Computed values

Calculations on the third transition state in the aqueous cleavage of the Sc-O bond of Sc(OH)F(H2O)-OSc(OH)2(H2O) (a cluster model of Sc2O3) by HF2⁻ (3 further explicit waters, etchant at 1 mol/L, a path on which the metal first binds the new group; at this point: 2 H transfers) with ωB97M-V/SMD//B3LYP-D4 yield a Wiberg bond index of the Sc–O bond to the leaving group of 0.24, an intrinsic atomic orbital partial charge on the central scandium atom of 1.42 e and an IAO charge on the leaving O of -0.74 e.

With ωB97M-V/SMD//B3LYP-D4, we obtain for the third transition state in the aqueous cleavage of the Sc-O bond of Sc(OH)2(H2O)-OSi(OH)3 (a cluster model of a silicate of Sc) by F⁻ (3 further explicit waters, etchant at 1 mol/L, a path on which the metal first binds the new group; at this point: Sc-O breaks) a Wiberg bond index of the Sc–O bond to the leaving group of 0.07, an intrinsic atomic orbital partial charge on the central scandium atom of 1.39 e and an IAO charge on the leaving O of -0.89 e.